| formula | space group | functional | result |
|---|---|---|---|
| monoclinic CsZnInI4 | P21/m, no. 11 | r2SCAN+rVV10 | field gradient Vzz (Cs) 3.04 ×10²¹ V/m²; field gradient's asymmetry (Cs) 0.48; quadrupole coupling size (Cs) 0.252 MHz; highest NQR line (Cs) 0.053 MHz; field gradient Vzz (Zn) 0.60 ×10²¹ V/m²; field gradient's asymmetry (Zn) 0.35 |
| orthorhombic Ho2CuGe6 | Amm2, no. 38 | r²SCAN | interband ε2 (3 eV) 16; interband ε2 (5 eV) 8.6 |
| hexagonal Nb4VS8 | P63/mmc, no. 194 | r²SCAN | net moment 0.14 μB per atom |
| tetragonal Zr4PtGa | P4/mcc, no. 124 | r²SCAN | electrons per atom (filled shells, Zr 4d) 3.0; band centre from the Fermi level (filled shells, Zr 4d) -1.36 eV; electrons per atom (filled shells, Pt 5d) 8.8; band centre from the Fermi level (filled shells, Pt 5d) -4.18 eV; electrons per atom (filled shells, Ga 4s) 1.1; band centre from the Fermi level (filled shells, Ga 4s) -6.43 eV |
| C15H11Cl2N3O2S | P-1 | r2SCAN+rVV10 | energy of formation -0.13 eV per atom |
| monoclinic Ga3ThBr7 | Cm, no. 8 | r2SCAN+rVV10 | volume 34.0 Å³ per atom |
| tetragonal LaIrPdSn2 | P4/nmm, no. 129 | r²SCAN | mean Bader charge (La) 1.63 e; mean Bader charge (Ir) -1.56 e; mean Bader charge (Pd) -0.77 e; mean Bader charge (Sn) 0.35 e |
| cubic MgRh2Sb | Fm-3m, no. 225 | r²SCAN | electrons per atom (filled shells, Rh 4d) 8.7; band centre from the Fermi level (filled shells, Rh 4d) -2.98 eV; electrons per atom (filled shells, Sb 5s) 1.5; band centre from the Fermi level (filled shells, Sb 5s) -11.27 eV; electrons per atom (filled shells, Sb 5p) 3.5; band centre from the Fermi level (filled shells, Sb 5p) -5.23 eV |
| monoclinic Ca3Au4Si2 | C2/m, no. 12 | r²SCAN | mean Bader charge (Ca) 1.47 e; mean Bader charge (Au) -1.17 e; mean Bader charge (Si) 0.14 e |
| tetragonal K2HgGeTe4 | I-42m, no. 121 | r2SCAN+rVV10 shifted to the HSE06 gap | refractive index at 589 nm (across c) 3.01; refractive index at 589 nm (along c) 4.26 |
| Cs2NaTlF6 | Fm-3m | r²SCAN | electrons per atom (filled shells, F 2p) 5.7; band centre from the valence band top (filled shells, F 2p) -0.87 eV |
| SrLaBi | I4/mmm | r2SCAN+rVV10 | sizes of spin moments (with spin-orbit coupling, La) 0.38 μB; net spin moment (with spin-orbit coupling) 0.68 μB per formula unit |